Na2PdBr6 (sodium palladium bromide) (P-31m) was studied in r²SCAN+rVV10, where its formation energy equals -0.94 eV/atom.